Calculated properties

crystal	symmetry	system	theory	remark	result
MgCdGe2As4	I-4	-	DFT (PBEsol)	doubtful: the gap is so narrow that the bands may be inverted	direction-averaged hole mass m_h (harmonic mean) 0.065 m0
MoWSSe3	#31	2D form, 2L	r2SCAN+D3(BJ)	-	direction-averaged hole mass m_h (harmonic mean) 1.287 m0
wurtzstannite MnCu2GeS4	-	-	DFT (LDA)	doubtful: the gap is so narrow that the bands may be inverted	direction-averaged hole mass m_h (harmonic mean) 0.385 m0
Mn2Cu4SiGeS8	#6	-	rSCAN	-	direction-averaged hole mass m_h (harmonic mean) 0.601 m0; largest single-site spin moment (m_max) 4.235 μB
Hg2Mg2Se3S	#42	-	PBEsol+D3(BJ)	-	direction-averaged hole mass m_h (harmonic mean) 0.252 m0; formation energy referenced to the P-4m2 phases of MgHgS2 and MgHgSe2 1.941 meV atom⁻¹
beta-GaSe	P63/mmc	sheet, 1 layer	DFT (LDA)	-	direction-averaged hole mass m_h (harmonic mean) 3.230 m0
Ti3Ag2TeP6O24	#146	-	DFT (r2SCAN)	doubtful	direction-averaged hole mass m_h (harmonic mean) 4.277 m0
scandium aluminum indium oxide ScAlIn2O6	#146	-	DFT (PBE)	-	direction-averaged hole mass m_h (harmonic mean) 1.671 m0
Mo4SSe7	#8	2D form, 2L	r2SCAN+D3(BJ)	-	direction-averaged hole mass m_h (harmonic mean) 1.312 m0
Ge4NF4Cl	#8	-	DFT (LDA)	doubtful	direction-averaged hole mass m_h (harmonic mean) 1.537 m0
MoSSe	#8	-	r2SCAN+D3(BJ)	-	direction-averaged hole mass m_h (harmonic mean) 0.820 m0
BiSbSTe2	#160	-	MS2	-	direction-averaged hole mass m_h (harmonic mean) 0.148 m0
ScGe2SbS5	P3m1	-	rev-vdW-DF2	-	direction-averaged hole mass m_h (harmonic mean) 1.258 m0
Sn3Se2S4	P-1	-	PBE+D3(BJ)	-	direction-averaged hole mass m_h (harmonic mean) 0.664 m0
rubidium palladium mercury iodide Rb2PdHgI6	#139	-	DFT (PBE)	doubtful	direction-averaged hole mass m_h (harmonic mean) 1.232 m0
In2Bi2As3Br3	#8	-	r2SCAN+D4	doubtful: the gap is so narrow that the bands may be inverted	direction-averaged hole mass m_h (harmonic mean) 0.461 m0